r²SCAN-D4//ωB97X-D3(BJ) run on gas-phase dissociative ionization e⁻ + MoEtCl → MoCl⁺ + C2H5 + 2 e⁻ (remark: not checked against measurements) finished: thermochemical threshold at 0 K = 10.68 eV
ωB97M-V//ωB97X-D3(BJ) run on gas-phase dissociative ionization e⁻ + GaH2Et → GaH2 + C2H5⁺ + 2 e⁻ (remark: not checked against measurements) finished: thermochemical threshold at 0 K = 10.99 eV
RPBE on rescaled r²SCAN geometries run on Ru2Si [Pnma, No. 62], isolated 0.4 nm thick (010) slab, at 300 K, for charge transport in the [100] direction in a slab of 2 atomic planes (remark: not checked against measurements; very sensitive to the Fermi level) finished: width-normalized ballistic conductance at ΔE_F = -0.2 eV = 4.89 G₀/nm, width-normalized ballistic conductance at ΔE_F = -0.1 eV = 3.66 G₀/nm, width-normalized ballistic conductance at ΔE_F = +0.1 eV = 4.01 G₀/nm, width-normalized ballistic conductance at ΔE_F = +0.2 eV = 5.22 G₀/nm
r²SCAN+rVV10 run on hydroxylated m-HfO2(-111) with 2.3 terminal and 2.3 bridging OH groups per nm², reaction O-H* + Si(nPr)Cl3 → O-Si(nPr)Cl2* + HCl (first ligand exchange), 1.31 nm² surface cell (remark: not checked against measurements) finished: ΔE_rxn from the separated reactants to the separated products = -1.01 eV, energy change from the separated reactants to the separated products, at the energetically preferred site found = -1.18 eV, reaction energy ΔE, separated reactants → adsorbed products (before desorption) = -1.69 eV, ΔE_des of the gaseous product = 0.68 eV
TASK run on nitrogen vacancy (V_N) in the vicinity of the Si3N4/Si(111) interface, z = 2.2 Å into a-Si3N4 (z = 0 at interface 2), bonding neighbors: 3 Si (remark: one site in one model; a metastable level in HSE06; the same calculation in HSE06 missed its lab check) finished: ε(+1/0) − E_VBM, Si = 0.72 eV
r²SCAN+rVV10 on rescaled rev-vdW-DF2 geometries run on substitutional Ta impurity at a lattice site 4.3 Å beneath the (111) surface of Rh (remark: the same calculation in rev-vdW-DF2 missed its lab check on pure metals; the slab may have a lower magnetic state) finished: Ta_Rh defect formation energy with chemical potentials from solid Ta and solid Rh = -2.18 eV
transition-state theory on rev-vdW-DF2//r²SCAN+rVV10 run on SiO2 (amorphous, dried, strained exposed Si, 1.4 free OH/nm²), reaction MoOCl4 → MoOCl4* (with its Mo=O added across a bond of the surface's Si, which opens), surface cell area 1.45 nm², p = 10 Pa (remark: this method missed its lab check on sticking probabilities; one patch of a glass that a learned potential made; the slab has a lower form; with estimated vibrations) finished: log10(k/s⁻¹) from the adsorbed state at 250 °C = 8.4
harmonic transition-state theory on optB88-vdW//rev-vdW-DF2 run on the reaction C2H2* → CHC* + H* on Al-terminated θ-CuAl2(001) (remark: the same calculation in rev-vdW-DF2 missed its lab check on barriers; the surface itself rearranges) finished: base-10 logarithm of the per-site reverse rate constant in s⁻¹ at 300 °C and unit coverages = 7.0